Calculated properties

Pb₃ZrNb₂O₉ (space group No. 65), on the lattice of Pb3ZrTi2O9 by LDA -> average DOS within approximately ±0.4 eV of the Fermi level 0.307 states/eV per atom